First-principles data

DFT (r2SCAN) gives orthorhombic Ca2MnGaO5 (Ima2, orthorhombic) (remark: the magnetic order is undecided) a net moment of 0.4 μB/atom. DFT (r2SCAN) predicts that tetragonal LuU2O2Se3 (I4/mmm, tetragonal) (remark: the magnetic order is undecided) has a net moment of 0.6 μB/atom. r2SCAN+rVV10 gives beta-strontium aluminate (P6322, hexagonal) a net moment of 0.0 μB/atom. DFT (r2SCAN) predicts that monazite samarium phosphate (remark: 4f moments left out) has a net moment of 0.0 μB/atom.